DFT results

rev-vdW-DF2 predicts that *CH2CHC(O)CCHC → *CHCHC(O)CCHC + *H over Mo(110) (remark: this method missed its lab check) has an energy barrier for the surface reaction from the adsorbed initial state of 0.52 eV.

optB88-vdW//rev-vdW-DF2 gives the reaction Ru(chd)(CO)3* → Ru(CO)3* + chd* on Ru(0001) (chd: 1,3-cyclohexadiene) (remark: the same calculation in rev-vdW-DF2 missed its lab check; only an estimate, as no saddle converged) an energy barrier for the surface reaction from the adsorbed initial state of 1.49 eV and a saddle-point energy with respect to the gaseous reactant of -1.96 eV.